DFT results

With r²SCAN+D3(BJ), we obtain for a neutral Te vacancy defect (site 2 of 2) in Ga8Te2Se3S3 in P1 (supercell size: 32 atoms) an average outward displacement of the defect's nearest neighbors of -0.319 Å and a maximum change in position of a host atom of 0.363 Å. With r²SCAN, we obtain for a neutral Mo vacancy (next to 8 Nb) in Nb4Mo5 in P-3m1 (36-atom cell) an average outward displacement of the defect's nearest neighbors of -0.051 Å and a maximum change in position of a host atom of 0.066 Å. With r²SCAN, we obtain for a neutral Cu vacancy in Zr4NiCu in P4/mcc (24-atom cell) an average outward displacement of the defect's nearest neighbors of -0.004 Å and a maximum change in position of a host atom of 0.051 Å. Calculations on a neutral Cu vacancy defect in Nb2CuSn in P4/mmm (supercell size: 32 atoms) with r²SCAN yield an average outward displacement of the defect's nearest neighbors of -0.010 Å and a maximum change in position of a host atom of 0.047 Å. Calculations on a neutral In-on-Mg antisite defect in spinel magnesium indium selenide (supercell size: 28 atoms) with r²SCAN yield an average outward displacement of the defect's nearest neighbors of 0.032 Å and a maximum change in position of a host atom of 0.066 Å. With r²SCAN, we obtain for a neutral Bi vacancy (5-fold site) in RhPt2Bi4 in C2/m (28-atom cell) an average outward displacement of the defect's nearest neighbors of 0.086 Å and a maximum change in position of a host atom of 0.130 Å. Calculations on a neutral La vacancy defect (next to 2 Pt, 1 Rh and 3 Te) in La4RhPtTe2 in P2/m (supercell size: 32 atoms) with r²SCAN yield an average outward displacement of the defect's nearest neighbors of -0.032 Å and a maximum change in position of a host atom of 0.121 Å. With r²SCAN, we obtain for a neutral As-on-In antisite (site 4 of 6) in In6P3AsSb2 in Pm (24-atom cell) an average outward displacement of the defect's nearest neighbors of -0.023 Å and a maximum change in position of a host atom of 0.163 Å. Calculations on a neutral Al-on-P antisite defect (site 1 of 2) in Al3P2As in P3m1 (supercell size: 24 atoms) with r²SCAN yield an average outward displacement of the defect's nearest neighbors of 0.161 Å and a maximum change in position of a host atom of 0.195 Å. Calculations on a neutral Ga-on-Ir antisite defect (site 1 of 2) in Sc5Ir4Ga in P4/mmm (supercell size: 40 atoms) with GGA-PBEsol yield an average outward displacement of the defect's nearest neighbors of 0.026 Å and a maximum change in position of a host atom of 0.029 Å. With r²SCAN, we obtain for a neutral Cl vacancy defect in Fr2AgBiCl6 in Fm-3m (supercell size: 30 atoms) an average outward displacement of the defect's nearest neighbors of -0.083 Å and a maximum change in position of a host atom of 0.346 Å. Calculations on a neutral Br vacancy defect (next to 1 Pt) in Cs2PtHgBr6 in I4/mmm (supercell size: 30 atoms) with r²SCAN yield an average outward displacement of the defect's nearest neighbors of -0.032 Å and a maximum change in position of a host atom of 0.636 Å. With GGA-PBEsol, we obtain for a neutral Ba vacancy in Ba2CaMg3 in P4/mmm (24-atom cell) an average outward displacement of the defect's nearest neighbors of -0.230 Å and a maximum change in position of a host atom of 0.569 Å. With r²SCAN, we obtain for a neutral Co vacancy defect in Co2PdAl3 in P4/mmm (supercell size: 24 atoms) an average outward displacement of the defect's nearest neighbors of -0.040 Å and a maximum change in position of a host atom of 0.077 Å. With r²SCAN+rVV10, we obtain for a neutral Te vacancy defect (site 4 of 4) in ZrPtSe2Te2 in P3m1 (supercell size: 36 atoms) an average outward displacement of the defect's nearest neighbors of 0.038 Å and a maximum change in position of a host atom of 0.097 Å. With r²SCAN, we obtain for a neutral In-on-Hf antisite defect in Hf2In4Ga in P4/mbm (supercell size: 28 atoms) an average outward displacement of the defect's nearest neighbors of 0.030 Å and a maximum change in position of a host atom of 0.105 Å. With r²SCAN, we obtain for a neutral Pt vacancy (site 2 of 4) in YPt9Ga2 in P4/mmm (24-atom cell) an average outward displacement of the defect's nearest neighbors of -0.068 Å and a maximum change in position of a host atom of 0.132 Å. With GGA-PBEsol, we obtain for a neutral Cl vacancy defect (site 2 of 2) in CsScTl2Cl6 in R3 (supercell size: 30 atoms) an average outward displacement of the defect's nearest neighbors of 0.166 Å and a maximum change in position of a host atom of 1.334 Å. Calculations on a neutral Si vacancy defect (site 1 of 2) in Ge2Si in P21 (supercell size: 24 atoms) with r²SCAN yield an average outward displacement of the defect's nearest neighbors of -0.018 Å and a maximum change in position of a host atom of 0.748 Å. Calculations on a neutral O vacancy (5-fold site) in Ba2CuZnO4 in P4/mmm (32-atom cell) with r²SCAN yield an average outward displacement of the defect's nearest neighbors of 0.016 Å and a maximum change in position of a host atom of 0.116 Å. Calculations on a neutral Pt vacancy defect (next to 10 Cu and 2 Ni) in Pt4Ni3Cu9 in Amm2 (supercell size: 32 atoms) with r²SCAN yield an average outward displacement of the defect's nearest neighbors of -0.048 Å and a maximum change in position of a host atom of 0.071 Å. With r²SCAN, we obtain for a neutral Ge vacancy in Mn5FeGe3 in P63/mcm (36-atom cell) an average outward displacement of the defect's nearest neighbors of -0.172 Å and a maximum change in position of a host atom of 1.218 Å. With r²SCAN, we obtain for a neutral Si vacancy defect in Ti8PdSi2Sb4 in C2 (supercell size: 30 atoms) an average outward displacement of the defect's nearest neighbors of -0.040 Å and a maximum change in position of a host atom of 0.126 Å. With r²SCAN, we obtain for a neutral W-on-Mo antisite (site 2 of 2) in TaWMo2N4 in C2 (24-atom cell) an average outward displacement of the defect's nearest neighbors of -0.028 Å and a maximum change in position of a host atom of 0.031 Å. Calculations on a neutral Fe vacancy defect in HfFe4Ge2 in P42/mnm (supercell size: 28 atoms) with r²SCAN yield an average outward displacement of the defect's nearest neighbors of -0.066 Å and a maximum change in position of a host atom of 0.284 Å. Calculations on a neutral N vacancy (next to 1 Ti and 5 Zr) in Zr3TiN4 in I4/mmm (32-atom cell) with r²SCAN yield an average outward displacement of the defect's nearest neighbors of 0.032 Å and a maximum change in position of a host atom of 0.084 Å. With r²SCAN, we obtain for a neutral Al vacancy (14-fold site) in Ru2PtAl3 in Cmmm (24-atom cell) an average outward displacement of the defect's nearest neighbors of -0.014 Å and a maximum change in position of a host atom of 0.049 Å. With r²SCAN, we obtain for a neutral Al-on-Sr antisite in Sr2Pt4AlSi3 in P-4m2 (30-atom cell) an average outward displacement of the defect's nearest neighbors of -0.017 Å and a maximum change in position of a host atom of 0.216 Å. Calculations on a neutral Cl vacancy defect in rubidium magnesium chloride in Pm-3m (supercell size: 40 atoms) with HSE yield an average outward displacement of the defect's nearest neighbors of -0.043 Å and a maximum change in position of a host atom of 0.054 Å. Calculations on a neutral vanadium-on-Mo antisite defect (next to 1 V and 7 W) in VW5Mo6 in Immm (supercell size: 24 atoms) with r²SCAN yield an average outward displacement of the defect's nearest neighbors of -0.013 Å and a maximum change in position of a host atom of 0.015 Å. Calculations on a neutral Ir vacancy defect (site 3 of 3) in La2Ir4GaAs3 in P-4m2 (supercell size: 30 atoms) with r²SCAN yield an average outward displacement of the defect's nearest neighbors of -0.070 Å and a maximum change in position of a host atom of 0.132 Å. Calculations on a neutral P vacancy defect (site 2 of 5) in Ga8P5As3 in R3m (supercell size: 48 atoms) with r²SCAN yield an average outward displacement of the defect's nearest neighbors of -0.146 Å and a maximum change in position of a host atom of 0.465 Å.